Calculated properties

caesium tin bromide in P4/mbm, #127, (001) in-plane biaxial strain of +1.5% by r2SCAN -> calculated band gap Eg 0.93 eV
Sr2Rh4NiBi3 in P-4m2 by r2SCAN -> calculated band gap Eg 0.00 eV
TaRuCo2 in P4/mmm, #123, -1.2% [100] uniaxial strain by PET-OMAD-S (machine-learned potential) -> lowest Γ-point phonon frequency excluding acoustic modes (imaginary reported as negative) 146.3 cm-1
C8H10N2O6 in P1, #1, at 3 gigapascals by MS-B86bl (remark: doubtful) -> electron effective mass m* 4.16 mₑ
CoCu11 in C2/m, #12, (010) in-plane biaxial strain of +1.5% by SevenNet-0 (machine-learned potential) -> volume per atom 11.9 Å³/atom
Mg3NbAu4 in P4/mmm, #123 by r2SCAN -> stiffness matrix element C33 135.1 GPa, stiffness matrix element C44 73.62 GPa, Poisson's ratio (Voigt–Reuss–Hill average) 0.325, longitudinal wave velocity of the polycrystalline aggregate 3.869 km s⁻¹, polycrystalline shear wave velocity 1.972 km s⁻¹, θD^el 253.9 K
Mn3Fe2Co2 in R3m, #160, biaxially strained by +1% in the (0001) plane, cell otherwise fixed by BEEF-vdW -> calculated band gap Eg 0.00 eV
MnZn3S2Te2 in R-3m by PET-OMat-S (machine-learned potential) -> stiffness matrix element C11 68.87 GPa, stiffness matrix element C12 63.66 GPa, stiffness matrix element C13 45.17 GPa, stiffness matrix element C33 110.1 GPa, stiffness matrix element C44 -1.17 GPa
TaPd in P4/nmm, #129 by r²SCAN+rVV10 (remark: doubtful: it includes the strain energy of another functional's geometry) -> formation energy per atom -0.38 eV atom⁻¹
AuGaSe2 in Ibam, #72 by mTASK (remark: doubtful) -> mh* (harmonic average over directions) 0.385 mₑ
Pb2Si5C in P3m1, #156, keeping the Sn2Si5C lattice by r2SCAN -> avg. NN distance rNN 2.256 Å, average distance from the Pb site to its 4 nearest neighbors 2.559 Å
Fe7Pd in I4/mmm, on the lattice of Fe7Ni by PBEsol -> electronic DOS in a window of about ±0.2 eV centered on the Fermi energy 1.115 states/eV per atom, spin polarization near EF 0.59 %, maximum spin magnetic moment on a single atom 2.427 μB, magnetocrystalline anisotropy K per atom (K > 0 for an easy axis) -0.008 meV per atom, magnetocrystalline anisotropy constant K (K > 0 for an easy axis) -0.111 MJ/m³, M_orb for the most magnetic atomic species 0.043 μB